{"compound": "Ca2Ag", "space_group": "I4/mcm", "method": "r2SCAN", "energy of formation [eV/atom]": -0.2}
{"compound": "Ti2Fe3As2", "space_group": "#160", "method": "r2SCAN", "energy of formation [eV/atom]": -0.4}